Simulation summary

r2SCAN+rVV10 gives substitutional Zr on the Mo site with an adjacent H adatom in freestanding single-layer 2H-MoS<sub>2</sub> (remark: the same atoms are lower as another defect; a lower bound, as the guest's own compounds aren't counted; not checked against measurements) a formation energy when neutral (Mo-rich, with Zr from hcp Zr and H from H2 gas) of -0.27 eV and a formation energy when neutral (S-rich, with Zr from hcp Zr and H from H2 gas) of -3.05 eV.
r2SCAN+rVV10 predicts that h-BN (monolayer, free-standing), defect: As_B (remark: depends on the cell's size; a lower bound, as the guest's own compounds aren't counted; not checked against measurements) has a formation energy when neutral (B-rich, with As from solid As) of 4.05 eV and a formation energy when neutral (N-rich, with As from solid As) of 1.36 eV.
rev-vdW-DF2 gives a vacancy of W beside O on Se's site in free-standing monolayer 2H-WSe2 (remark: a lower bound, as the guest's own compounds aren't counted; not checked against measurements) a formation energy when neutral (W-rich, with O from O2 gas) of 2.24 eV and a formation energy when neutral (Se-rich, with O from O2 gas) of 1.50 eV.
rev-vdW-DF2 predicts that N_Te in free-standing monolayer 2H-MoTe<sub>2</sub> (remark: a lower bound, as the guest's own compounds aren't counted; not checked against measurements) has a formation energy when neutral (Mo-rich, with N from N2 gas) of 0.42 eV and a formation energy when neutral (Te-rich, with N from N2 gas) of 0.69 eV.
hybrid DFT (HSE06) predicts that Si_Se point defect in suspended monolayer 1T-PtSe<sub>2</sub> (remark: a hybrid suits the metal reservoir poorly; a lower bound, as the guest's own compounds aren't counted; not checked against measurements) has a formation energy when neutral (Pt-rich, with Si from diamond-structure Si) of 0.22 eV and a formation energy when neutral (Se-rich, with Si from diamond-structure Si) of 0.99 eV.
hybrid DFT (HSE06) gives 2% biaxially tensile-strained free-standing ML 2H-WS<sub>2</sub> containing one N_S defect (remark: a lower bound, as the guest's own compounds aren't counted; not checked against measurements) a formation energy when neutral (W-rich, with N from N2 gas) of 0.84 eV and a formation energy when neutral (S-rich, with N from N2 gas) of 2.19 eV.
hybrid DFT (HSE06) predicts that an adatom of N on free-standing monolayer InSe (remark: the same atoms are lower as another defect; not checked against measurements) has a formation energy when neutral (from N2 gas) of 3.90 eV.
hybrid DFT (HSE06) predicts that Cl_Se in free-standing monolayer 2H-MoSe<sub>2</sub> (remark: not checked against measurements) has a formation energy when neutral (from Cl2 gas and solid Se) of 1.04 eV.
rev-vdW-DF2 predicts that Cu on Sn's site in free-standing monolayer 1T-SnS2 (remark: not checked against measurements) has a formation energy when neutral (from fcc Cu and α-Sn) of 2.39 eV.
hybrid DFT (HSE06) gives SH on P's site in free-standing monolayer phosphorene (remark: not checked against measurements) a formation energy when neutral (from α-S, H2 gas and black P) of 0.40 eV and a formation energy when neutral (with P from the monolayer itself and the rest from the elements) of 0.41 eV.